Relaxed structures from a DFT study of the ligand transfer F* + Si(CH3)4 → CH3* + SiF(CH3)3, which hands CH3 to the added Ga atom (originally bonded to 6 F) on GaF3(01-12) with one added GaF3 unit

They can include metastable forms and reference structures, such as a clean host or a free molecule. Learned potentials proposed many of the starting structures, and made any amorphous part.

A slab (C4F147Ga49H12Si), relaxed in r2SCAN+rVV10 with the first 56 atoms held:
213
Lattice="14.2072 0 0 0.9766 14.1736 0 0 0 30" pbc="T T F"
F 6.819 0.623 6
F 13.922 0.623 6
F 3.511 4.167 6.001
F 10.614 4.166 6
F 7.306 7.71 6
F 14.411 7.71 6
F 3.999 11.253 6
F 11.103 11.253 6
F 2.131 0.551 7.268
F 9.235 0.551 7.268
F 4.355 1.89 7.332
F 11.459 1.89 7.331
F 5.927 4.095 7.269
F 13.031 4.095 7.268
F 1.047 5.433 7.332
F 8.151 5.433 7.331
F 2.62 7.638 7.269
F 9.723 7.638 7.268
F 4.843 8.977 7.332
F 11.947 8.977 7.331
F 6.415 11.182 7.269
F 13.519 11.181 7.269
F 1.536 12.52 7.332
F 8.639 12.52 7.331
Ga 0.254 0.226 7.605
Ga 7.357 0.226 7.605
Ga 4.05 3.77 7.606
Ga 11.153 3.77 7.605
Ga 0.742 7.313 7.606
Ga 7.846 7.313 7.605
Ga 4.538 10.857 7.606
Ga 11.642 10.857 7.605
Ga 3.792 0.278 8.02
Ga 10.896 0.278 8.02
Ga 0.484 3.821 8.02
Ga 7.588 3.821 8.02
Ga 4.28 7.365 8.02
Ga 11.384 7.365 8.02
Ga 0.973 10.908 8.02
Ga 8.076 10.908 8.02
F 7.137 2.047 8.249
F 14.241 2.047 8.249
F 2.252 3.317 8.225
F 9.355 3.317 8.225
F 3.829 5.591 8.25
F 10.933 5.591 8.249
F 6.048 6.86 8.226
F 13.151 6.86 8.225
F 7.626 9.134 8.249
F 14.729 9.134 8.25
F 2.74 10.403 8.226
F 9.844 10.403 8.225
F 4.318 12.678 8.249
F 11.421 12.678 8.249
F 6.536 13.947 8.225
F 13.639 13.947 8.225
F 4.572 3.449 9.468
F 11.668 3.444 9.464
F 1.251 6.991 9.478
F 8.352 6.997 9.468
F 5.07 10.532 9.46
F 12.142 10.562 9.498
F 1.747 14.075 9.467
F 8.851 14.085 9.469
F 3.413 0.878 9.71
F 10.528 0.863 9.717
F 7.216 4.424 9.71
F 14.327 4.403 9.716
F 3.935 7.968 9.713
F 11.007 7.984 9.693
F 7.719 11.515 9.712
F 14.787 11.523 9.696
F 2.955 11.516 10.812
F 5.76 0.891 10.856
F 12.872 0.88 10.879
F 1.014 2.219 10.902
F 8.115 2.248 10.878
F 2.466 4.411 10.866
F 9.563 4.434 10.868
F 4.843 5.781 10.886
F 11.913 5.775 10.851
F 6.269 7.999 10.907
F 13.371 7.955 10.929
F 1.516 9.312 10.861
F 8.6 9.338 10.88
F 10.064 11.537 10.923
F 5.299 12.874 10.872
F 12.405 12.865 10.929
Ga 0.463 0.449 11.227
Ga 7.564 0.474 11.223
Ga 4.271 4.011 11.225
Ga 11.368 4.005 11.221
Ga 8.063 7.559 11.229
Ga 4.751 11.097 11.209
Ga 0.986 7.526 11.252
Ga 11.865 11.092 11.295
Ga 11.604 7.553 11.435
Ga 1.211 11.088 11.427
Ga 4.022 0.471 11.479
Ga 11.121 0.47 11.495
Ga 0.722 3.995 11.491
Ga 7.819 4.023 11.48
Ga 4.528 7.557 11.49
Ga 8.31 11.114 11.486
F 2.216 0.034 11.825
F 9.307 0.058 11.836
F 3.734 2.297 11.843
F 10.822 2.302 11.833
F 6.016 3.588 11.832
F 13.114 3.574 11.819
F 0.426 5.808 11.849
F 7.511 5.85 11.841
F 2.75 7.075 11.795
F 9.796 7.114 11.782
F 4.211 9.392 11.838
F 11.299 9.369 11.818
F 13.635 10.644 11.829
F 6.496 10.685 11.821
F 0.921 12.914 11.837
F 7.997 12.944 11.839
F 0.095 1.029 13.029
F 7.172 1.122 12.989
F 3.905 4.637 12.999
F 11.005 4.632 13
F 0.775 8.089 13.013
F 7.817 8.191 13.036
F 4.373 11.743 12.979
F 11.583 11.66 13.095
F 4.547 0.128 13.243
F 11.655 0.165 13.248
F 1.27 3.633 13.245
F 8.354 3.682 13.239
F 11.901 7.146 13.215
F 8.838 10.785 13.238
F 1.834 10.85 13.167
F 5.049 7.254 13.26
F 2.429 0.964 14.424
F 9.535 1.08 14.423
F 13.386 4.5 14.399
F 8.677 6.003 14.418
F 12.259 9.438 14.355
F 6.737 11.686 14.407
F 13.912 11.82 14.421
F 4.826 2.436 14.49
F 11.94 2.437 14.488
F 6.264 4.559 14.474
F 1.701 5.922 14.489
F 2.967 8.206 14.548
F 5.343 9.542 14.497
F 9.098 13.113 14.492
Ga 0.629 0.721 14.745
Ga 7.742 0.734 14.684
Ga 4.457 4.241 14.699
Ga 11.59 4.237 14.69
Ga 4.946 11.328 14.667
Ga 1.218 7.689 14.829
Ga 8.276 7.774 14.76
F 13.694 7.036 14.914
F 14.77 9.528 14.95
Ga 12.108 11.286 14.869
F 1.989 13.064 14.9
Ga 11.962 7.698 15.048
Ga 1.418 11.259 14.979
Ga 4.241 0.672 15.092
Ga 11.314 0.694 15.101
Ga 0.986 4.23 15.089
Ga 8.08 4.245 15.084
Ga 4.769 7.779 15.128
F 10.1 8.04 15.111
Ga 8.533 11.343 15.089
F 3.256 10.859 15.324
F 6.098 0.283 15.393
F 13.186 0.295 15.433
F 2.829 3.762 15.412
F 9.933 3.821 15.374
F 4.315 5.932 15.418
F 6.624 7.306 15.395
F 8.046 9.482 15.4
F 10.347 10.89 15.379
F 4.777 12.98 15.449
F 11.827 13.057 15.4
F 0.533 2.386 15.495
F 7.603 2.407 15.457
F 11.481 5.896 15.535
F 12.806 10.791 16.537
F 3.818 1.21 16.691
F 10.947 1.286 16.698
F 0.523 4.829 16.658
F 7.766 4.885 16.673
F 1.079 8.048 16.698
F 12.536 8.303 16.714
F 4.489 8.354 16.746
F 8.103 11.876 16.689
F 1.107 10.969 16.787
Ga 14.06 9.478 17.135
H 2.838 5.943 17.471
C 3.235 5.568 18.417
H 4.319 5.711 18.411
H 3.023 4.497 18.467
H 14.402 6.528 18.734
H 2.68 8.703 18.706
F 14.006 9.503 18.849
C 0.57 6.269 19.726
C 2.874 8.312 19.707
Si 2.425 6.499 19.833
H 14.502 5.227 19.912
H 3.938 8.463 19.907
H 2.306 8.914 20.421
H 14.256 6.892 20.456
C 3.051 5.809 21.459
H 4.136 5.915 21.54
H 2.815 4.746 21.553
H 2.606 6.323 22.314

A slab (C4F147Ga49H12Si), relaxed in r2SCAN+rVV10 with the first 56 atoms held:
213
Lattice="14.2072 0 0 0.9766 14.1736 0 0 0 30" pbc="T T F"
F 6.819 0.623 6
F 13.922 0.623 6
F 3.511 4.167 6.001
F 10.614 4.166 6
F 7.306 7.71 6
F 14.411 7.71 6
F 3.999 11.253 6
F 11.103 11.253 6
F 2.131 0.551 7.268
F 9.235 0.551 7.268
F 4.355 1.89 7.332
F 11.459 1.89 7.331
F 5.927 4.095 7.269
F 13.031 4.095 7.268
F 1.047 5.433 7.332
F 8.151 5.433 7.331
F 2.62 7.638 7.269
F 9.723 7.638 7.268
F 4.843 8.977 7.332
F 11.947 8.977 7.331
F 6.415 11.182 7.269
F 13.519 11.181 7.269
F 1.536 12.52 7.332
F 8.639 12.52 7.331
Ga 0.254 0.226 7.605
Ga 7.357 0.226 7.605
Ga 4.05 3.77 7.606
Ga 11.153 3.77 7.605
Ga 0.742 7.313 7.606
Ga 7.846 7.313 7.605
Ga 4.538 10.857 7.606
Ga 11.642 10.857 7.605
Ga 3.792 0.278 8.02
Ga 10.896 0.278 8.02
Ga 0.484 3.821 8.02
Ga 7.588 3.821 8.02
Ga 4.28 7.365 8.02
Ga 11.384 7.365 8.02
Ga 0.973 10.908 8.02
Ga 8.076 10.908 8.02
F 7.137 2.047 8.249
F 14.241 2.047 8.249
F 2.252 3.317 8.225
F 9.355 3.317 8.225
F 3.829 5.591 8.25
F 10.933 5.591 8.249
F 6.048 6.86 8.226
F 13.151 6.86 8.225
F 7.626 9.134 8.249
F 14.729 9.134 8.25
F 2.74 10.403 8.226
F 9.844 10.403 8.225
F 4.318 12.678 8.249
F 11.421 12.678 8.249
F 6.536 13.947 8.225
F 13.639 13.947 8.225
F 4.572 3.449 9.468
F 11.668 3.443 9.465
F 1.252 6.99 9.477
F 8.352 6.997 9.468
F 5.07 10.532 9.46
F 12.143 10.562 9.499
F 1.747 14.075 9.467
F 8.851 14.084 9.468
F 3.413 0.878 9.71
F 10.529 0.862 9.718
F 7.216 4.423 9.71
F 14.326 4.402 9.716
F 3.935 7.968 9.713
F 11.007 7.983 9.693
F 7.719 11.514 9.712
F 14.787 11.522 9.696
F 2.956 11.516 10.813
F 5.761 0.89 10.856
F 12.872 0.879 10.88
F 1.014 2.218 10.903
F 8.115 2.248 10.878
F 2.466 4.41 10.866
F 9.564 4.434 10.869
F 4.843 5.78 10.886
F 11.913 5.774 10.852
F 6.27 7.998 10.907
F 13.372 7.954 10.929
F 1.516 9.312 10.861
F 8.601 9.337 10.881
F 10.065 11.536 10.925
F 5.3 12.873 10.872
F 12.405 12.864 10.93
Ga 0.464 0.448 11.227
Ga 7.565 0.474 11.223
Ga 4.271 4.01 11.224
Ga 11.369 4.004 11.222
Ga 8.064 7.558 11.229
Ga 4.752 11.096 11.209
Ga 0.986 7.525 11.251
Ga 11.865 11.092 11.296
Ga 11.604 7.553 11.435
Ga 1.211 11.087 11.427
Ga 4.022 0.47 11.478
Ga 11.121 0.469 11.495
Ga 0.722 3.994 11.49
Ga 7.82 4.023 11.48
Ga 4.528 7.556 11.489
Ga 8.311 11.114 11.486
F 2.216 0.033 11.824
F 9.307 0.058 11.836
F 3.734 2.296 11.843
F 10.823 2.301 11.834
F 6.017 3.588 11.832
F 13.115 3.573 11.82
F 0.427 5.807 11.848
F 7.512 5.849 11.842
F 2.75 7.074 11.794
F 9.796 7.114 11.783
F 4.212 9.391 11.838
F 11.3 9.368 11.819
F 13.636 10.644 11.83
F 6.497 10.684 11.822
F 0.922 12.913 11.837
F 7.997 12.943 11.839
F 0.095 1.027 13.03
F 7.172 1.122 12.989
F 3.905 4.636 12.998
F 11.006 4.632 13
F 0.773 8.088 13.012
F 7.818 8.191 13.037
F 4.374 11.742 12.979
F 11.585 11.659 13.097
F 4.548 0.127 13.242
F 11.655 0.163 13.249
F 1.269 3.63 13.244
F 8.354 3.682 13.24
F 11.902 7.146 13.215
F 8.838 10.784 13.239
F 1.835 10.852 13.168
F 5.049 7.252 13.259
F 2.429 0.961 14.423
F 9.535 1.078 14.424
F 13.386 4.498 14.402
F 8.677 6.002 14.421
F 12.261 9.437 14.357
F 6.738 11.684 14.412
F 13.912 11.819 14.424
F 4.827 2.434 14.49
F 11.939 2.436 14.486
F 6.264 4.558 14.473
F 1.7 5.92 14.484
F 2.967 8.204 14.546
F 5.342 9.54 14.497
F 9.098 13.112 14.491
Ga 0.63 0.719 14.746
Ga 7.742 0.732 14.684
Ga 4.458 4.239 14.699
Ga 11.589 4.236 14.691
Ga 4.946 11.326 14.667
Ga 1.218 7.688 14.828
Ga 8.276 7.773 14.76
F 13.695 7.035 14.915
F 14.772 9.527 14.948
Ga 12.11 11.285 14.871
F 1.989 13.062 14.907
Ga 11.962 7.697 15.049
Ga 1.419 11.257 14.981
Ga 4.242 0.671 15.091
Ga 11.314 0.693 15.101
Ga 0.987 4.229 15.088
Ga 8.079 4.243 15.085
Ga 4.769 7.777 15.128
F 10.1 8.039 15.111
Ga 8.536 11.342 15.089
F 3.258 10.857 15.326
F 6.099 0.281 15.394
F 13.186 0.295 15.434
F 2.83 3.76 15.411
F 9.933 3.82 15.376
F 4.315 5.93 15.418
F 6.625 7.306 15.396
F 8.047 9.482 15.402
F 10.349 10.888 15.38
F 4.778 12.978 15.448
F 11.828 13.056 15.403
F 0.535 2.384 15.495
F 7.603 2.406 15.458
F 11.48 5.895 15.534
F 12.806 10.786 16.54
F 3.819 1.208 16.69
F 10.949 1.29 16.697
F 0.531 4.831 16.657
F 7.762 4.881 16.674
F 1.078 8.047 16.697
F 12.536 8.301 16.716
F 4.487 8.35 16.746
F 8.111 11.877 16.691
F 1.106 10.965 16.79
Ga 14.061 9.474 17.14
H 2.872 5.894 17.478
C 3.251 5.54 18.439
H 3.046 4.468 18.505
H 4.334 5.69 18.455
H 14.405 6.536 18.666
H 2.687 8.679 18.673
F 14.005 9.5 18.855
C 0.549 6.262 19.662
C 2.857 8.301 19.683
H 14.479 5.217 19.823
Si 2.401 6.49 19.819
H 3.917 8.453 19.904
H 14.219 6.873 20.39
H 2.273 8.912 20.375
C 2.965 5.82 21.474
H 2.691 4.768 21.587
H 4.049 5.895 21.588
H 2.506 6.37 22.3

A slab (C4F147Ga49H12Si), relaxed in r2SCAN+rVV10 with the first 56 atoms held:
213
Lattice="14.2072 0 0 0.9766 14.1736 0 0 0 30" pbc="T T F"
F 6.819 0.623 6
F 13.922 0.623 6
F 3.511 4.167 6.001
F 10.614 4.166 6
F 7.306 7.71 6
F 14.411 7.71 6
F 3.999 11.253 6
F 11.103 11.253 6
F 2.131 0.551 7.268
F 9.235 0.551 7.268
F 4.355 1.89 7.332
F 11.459 1.89 7.331
F 5.927 4.095 7.269
F 13.031 4.095 7.268
F 1.047 5.433 7.332
F 8.151 5.433 7.331
F 2.62 7.638 7.269
F 9.723 7.638 7.268
F 4.843 8.977 7.332
F 11.947 8.977 7.331
F 6.415 11.182 7.269
F 13.519 11.181 7.269
F 1.536 12.52 7.332
F 8.639 12.52 7.331
Ga 0.254 0.226 7.605
Ga 7.357 0.226 7.605
Ga 4.05 3.77 7.606
Ga 11.153 3.77 7.605
Ga 0.742 7.313 7.606
Ga 7.846 7.313 7.605
Ga 4.538 10.857 7.606
Ga 11.642 10.857 7.605
Ga 3.792 0.278 8.02
Ga 10.896 0.278 8.02
Ga 0.484 3.821 8.02
Ga 7.588 3.821 8.02
Ga 4.28 7.365 8.02
Ga 11.384 7.365 8.02
Ga 0.973 10.908 8.02
Ga 8.076 10.908 8.02
F 7.137 2.047 8.249
F 14.241 2.047 8.249
F 2.252 3.317 8.225
F 9.355 3.317 8.225
F 3.829 5.591 8.25
F 10.933 5.591 8.249
F 6.048 6.86 8.226
F 13.151 6.86 8.225
F 7.626 9.134 8.249
F 14.729 9.134 8.25
F 2.74 10.403 8.226
F 9.844 10.403 8.225
F 4.318 12.678 8.249
F 11.421 12.678 8.249
F 6.536 13.947 8.225
F 13.639 13.947 8.225
F 4.582 3.447 9.462
F 11.631 3.48 9.517
F 1.257 6.991 9.475
F 8.353 6.998 9.469
F 5.069 10.532 9.46
F 12.144 10.556 9.491
F 1.753 14.066 9.462
F 8.851 14.082 9.466
F 3.411 0.881 9.708
F 10.52 0.867 9.711
F 7.238 4.432 9.712
F 14.329 4.412 9.71
F 3.929 7.972 9.711
F 10.988 7.98 9.688
F 7.71 11.517 9.71
F 14.784 11.525 9.695
F 2.475 4.416 10.845
F 2.952 11.515 10.813
F 5.761 0.891 10.852
F 12.876 0.869 10.865
F 1.035 2.211 10.878
F 8.115 2.251 10.874
F 4.84 5.788 10.879
F 11.906 5.766 10.898
F 6.26 8.001 10.899
F 13.372 7.958 10.893
F 1.511 9.313 10.865
F 8.592 9.343 10.876
F 10.057 11.54 10.913
F 5.295 12.876 10.871
F 12.402 12.86 10.901
F 9.583 4.451 10.97
Ga 0.467 0.45 11.215
Ga 7.568 0.477 11.217
Ga 4.275 4.014 11.212
Ga 0.975 7.525 11.249
Ga 8.058 7.562 11.226
Ga 4.749 11.098 11.207
Ga 11.385 4.003 11.344
Ga 11.859 11.095 11.281
Ga 11.601 7.556 11.415
Ga 1.206 11.088 11.423
Ga 4.022 0.476 11.473
Ga 11.121 0.463 11.476
Ga 0.734 3.99 11.469
Ga 7.823 4.029 11.483
Ga 4.521 7.561 11.487
Ga 8.306 11.118 11.482
F 2.217 0.037 11.826
F 9.306 0.051 11.831
F 3.738 2.302 11.841
F 13.157 3.53 11.815
F 6.013 3.594 11.823
F 0.437 5.802 11.846
F 7.501 5.859 11.843
F 2.742 7.087 11.798
F 9.79 7.143 11.808
F 4.211 9.394 11.842
F 11.295 9.376 11.801
F 6.491 10.692 11.825
F 13.63 10.652 11.828
F 0.93 12.914 11.839
F 7.994 12.946 11.837
F 10.821 2.273 11.856
F 0.091 1.037 13.017
F 7.168 1.121 12.982
F 3.907 4.651 12.986
F 0.75 8.092 13.015
F 7.766 8.212 13.021
F 4.364 11.747 12.977
F 11.568 11.674 13.078
F 4.546 0.13 13.239
F 11.663 0.1 13.218
F 1.324 3.609 13.209
F 8.316 3.674 13.239
F 11.153 4.537 13.163
F 11.984 7.18 13.166
F 1.827 10.834 13.167
F 8.829 10.785 13.238
F 5.028 7.249 13.266
F 12.289 9.47 14.311
F 2.432 0.979 14.418
F 9.532 1.067 14.437
F 11.954 2.36 14.45
F 13.458 4.499 14.412
F 1.717 5.926 14.447
F 8.653 6.026 14.439
F 6.729 11.692 14.415
F 13.913 11.831 14.404
F 4.849 2.438 14.481
F 6.265 4.592 14.469
F 2.954 8.212 14.549
F 5.326 9.544 14.511
F 9.089 13.114 14.49
Ga 0.632 0.725 14.725
Ga 7.731 0.737 14.677
Ga 4.473 4.246 14.674
Ga 8.258 7.801 14.731
Ga 4.938 11.334 14.662
Ga 1.208 7.682 14.821
Ga 12.103 11.293 14.842
F 13.691 7.03 14.947
F 2.004 13.069 14.869
Ga 11.326 0.669 15.04
Ga 1.028 4.229 15.025
Ga 11.681 4.169 14.998
Ga 11.946 7.733 14.979
F 10.08 8.149 14.957
F 14.756 9.532 14.971
Ga 1.416 11.272 14.967
Ga 4.244 0.679 15.081
Ga 8.077 4.25 15.075
Ga 4.755 7.774 15.131
Ga 8.529 11.344 15.087
F 9.865 3.763 15.32
F 3.25 10.866 15.327
F 6.09 0.27 15.392
F 13.206 0.278 15.442
F 2.855 3.743 15.387
F 4.301 5.918 15.45
F 11.366 6.022 15.432
F 6.611 7.324 15.393
F 8.015 9.497 15.414
F 10.346 10.894 15.373
F 4.768 12.987 15.447
F 11.822 13.053 15.386
F 0.539 2.392 15.485
F 7.569 2.398 15.456
F 12.803 10.816 16.519
F 3.816 1.222 16.682
F 10.982 1.172 16.701
F 0.72 4.815 16.662
F 7.759 4.852 16.686
F 1.078 8.039 16.694
F 12.504 8.341 16.665
F 8.113 11.882 16.694
F 4.463 8.326 16.755
F 1.099 11 16.776
H 11.802 2.868 16.864
H 13.065 4.32 16.854
C 12.087 3.899 17.101
Ga 14.054 9.484 17.076
H 11.281 4.588 17.336
H 13.489 1.194 18.135
H 0.594 2.398 18.151
C 13.921 2.035 18.684
F 14 9.472 18.796
Si 12.663 3.382 18.914
H 14.23 5.276 19.102
H 10.696 1.93 19.231
H 14.252 1.659 19.655
C 13.374 4.917 19.676
H 12.637 5.721 19.732
C 11.13 2.776 19.767
H 10.372 3.559 19.84
H 13.713 4.711 20.694
H 11.366 2.448 20.783

A slab (CF146Ga49H3), relaxed in r2SCAN+rVV10 with the first 56 atoms held:
199
Lattice="14.2072 0 0 0.9766 14.1736 0 0 0 30" pbc="T T F"
F 6.819 0.623 6
F 13.922 0.623 6
F 3.511 4.167 6.001
F 10.614 4.166 6
F 7.306 7.71 6
F 14.411 7.71 6
F 3.999 11.253 6
F 11.103 11.253 6
F 2.131 0.551 7.268
F 9.235 0.551 7.268
F 4.355 1.89 7.332
F 11.459 1.89 7.331
F 5.927 4.095 7.269
F 13.031 4.095 7.268
F 1.047 5.433 7.332
F 8.151 5.433 7.331
F 2.62 7.638 7.269
F 9.723 7.638 7.268
F 4.843 8.977 7.332
F 11.947 8.977 7.331
F 6.415 11.182 7.269
F 13.519 11.181 7.269
F 1.536 12.52 7.332
F 8.639 12.52 7.331
Ga 0.254 0.226 7.605
Ga 7.357 0.226 7.605
Ga 4.05 3.77 7.606
Ga 11.153 3.77 7.605
Ga 0.742 7.313 7.606
Ga 7.846 7.313 7.605
Ga 4.538 10.857 7.606
Ga 11.642 10.857 7.605
Ga 3.792 0.278 8.02
Ga 10.896 0.278 8.02
Ga 0.484 3.821 8.02
Ga 7.588 3.821 8.02
Ga 4.28 7.365 8.02
Ga 11.384 7.365 8.02
Ga 0.973 10.908 8.02
Ga 8.076 10.908 8.02
F 7.137 2.047 8.249
F 14.241 2.047 8.249
F 2.252 3.317 8.225
F 9.355 3.317 8.225
F 3.829 5.591 8.25
F 10.933 5.591 8.249
F 6.048 6.86 8.226
F 13.151 6.86 8.225
F 7.626 9.134 8.249
F 14.729 9.134 8.25
F 2.74 10.403 8.226
F 9.844 10.403 8.225
F 4.318 12.678 8.249
F 11.421 12.678 8.249
F 6.536 13.947 8.225
F 13.639 13.947 8.225
F 4.569 3.447 9.467
F 11.675 3.444 9.462
F 1.27 6.982 9.46
F 8.364 6.99 9.465
F 5.067 10.533 9.462
F 12.139 10.562 9.502
F 1.756 14.074 9.465
F 8.852 14.08 9.466
F 3.416 0.88 9.71
F 10.527 0.864 9.715
F 7.21 4.421 9.709
F 14.32 4.421 9.711
F 3.907 7.967 9.71
F 11.011 7.958 9.71
F 7.721 11.51 9.714
F 14.805 11.527 9.7
F 1.521 9.322 10.846
F 2.96 11.519 10.835
F 5.764 0.89 10.856
F 12.877 0.877 10.858
F 1.013 2.239 10.878
F 8.112 2.245 10.875
F 2.46 4.428 10.862
F 9.56 4.432 10.854
F 4.806 5.789 10.876
F 11.916 5.778 10.861
F 6.256 7.974 10.862
F 13.366 7.963 10.853
F 8.605 9.33 10.875
F 10.069 11.527 10.933
F 5.3 12.875 10.876
F 12.407 12.862 10.928
Ga 0.468 0.462 11.215
Ga 7.569 0.467 11.22
Ga 4.264 4.011 11.218
Ga 11.365 4.008 11.213
Ga 0.96 7.553 11.206
Ga 8.064 7.555 11.218
Ga 4.759 11.098 11.212
Ga 11.87 11.088 11.305
Ga 1.217 11.097 11.445
Ga 4.026 0.476 11.478
Ga 11.127 0.469 11.489
Ga 0.716 4.013 11.48
Ga 7.82 4.018 11.478
Ga 11.62 7.547 11.478
Ga 4.515 7.563 11.478
Ga 8.316 11.105 11.488
F 2.219 0.05 11.826
F 9.313 0.054 11.829
F 3.731 2.302 11.843
F 10.829 2.304 11.824
F 6.009 3.599 11.828
F 13.116 3.594 11.826
F 0.431 5.845 11.839
F 7.522 5.846 11.835
F 2.706 7.144 11.829
F 9.807 7.127 11.824
F 4.221 9.392 11.838
F 11.32 9.361 11.844
F 13.646 10.643 11.817
F 6.499 10.683 11.823
F 8.002 12.935 11.839
F 0.939 12.919 11.852
F 0.109 1.089 12.992
F 7.18 1.108 12.984
F 3.894 4.65 12.988
F 10.999 4.648 12.979
F 0.598 8.204 12.975
F 7.688 8.185 12.986
F 4.375 11.735 12.987
F 11.605 11.647 13.104
F 4.552 0.13 13.239
F 11.687 0.175 13.23
F 1.255 3.663 13.235
F 8.352 3.679 13.235
F 5.041 7.224 13.24
F 12.165 7.174 13.223
F 1.811 10.745 13.19
F 8.829 10.756 13.239
F 2.46 1.01 14.447
F 9.559 1.063 14.399
F 1.563 5.976 14.437
F 10.068 8.103 14.447
F 12.455 9.47 14.402
F 6.758 11.658 14.431
F 13.95 11.693 14.428
F 4.843 2.44 14.483
F 11.973 2.456 14.451
F 6.266 4.569 14.453
F 13.386 4.576 14.452
F 8.643 5.984 14.475
F 2.959 8.116 14.473
F 5.324 9.532 14.483
F 9.118 13.083 14.489
F 2.034 13.068 14.619
Ga 0.657 0.721 14.691
Ga 7.775 0.706 14.67
Ga 4.469 4.241 14.676
Ga 11.575 4.241 14.669
Ga 1.161 7.765 14.654
Ga 8.268 7.783 14.676
Ga 4.967 11.331 14.669
Ga 12.132 11.268 14.892
Ga 1.472 11.274 15.004
Ga 4.272 0.677 15.093
Ga 11.354 0.698 15.094
Ga 0.972 4.232 15.088
Ga 8.074 4.221 15.096
Ga 4.771 7.758 15.1
Ga 11.879 7.771 15.072
Ga 8.565 11.307 15.096
F 11.847 13.068 15.349
F 6.122 0.261 15.374
F 13.226 0.27 15.376
F 7.608 2.377 15.439
F 2.826 3.789 15.371
F 9.926 3.798 15.362
F 4.306 5.914 15.441
F 11.427 5.911 15.423
F 6.616 7.324 15.367
F 13.749 7.324 15.379
F 8.084 9.447 15.435
F 1.006 9.463 15.414
F 10.371 10.849 15.355
F 3.299 10.889 15.378
F 4.799 12.992 15.443
F 0.522 2.389 15.457
F 10.956 1.368 16.649
F 12.739 10.913 16.625
F 3.88 1.219 16.7
F 0.647 4.826 16.692
F 7.706 4.789 16.7
F 4.415 8.334 16.705
F 11.525 8.271 16.703
F 8.143 11.852 16.697
F 1.163 11.698 16.772
F 13.45 13.337 17.852
Ga 13.84 11.654 17.99
H 14.139 9.413 19.028
C 14.072 10.422 19.43
H 0.767 10.658 19.991
H 13.21 10.485 20.092
